First-principles data

formula; space group; method; result
HfTiTaNbB8; Pmmm; PBEsol; avg. distance from Hf to its 12 NNs 2.436 Å
HfTiB₄; Immm, no. 71; PBE; avg. distance from Hf to its 12 NNs 2.460 Å
HfZrAl₆; Cmcm, no. 63; r²SCAN; avg. distance from Hf to its 12 NNs 2.890 Å
Hf₂Ti₂AuZn; Cm, no. 8; PBEsol; "avg. distance from Hf to its 12 NNs 2.989 Å; avg. distance from Ti to its 12 NNs 2.926 Å"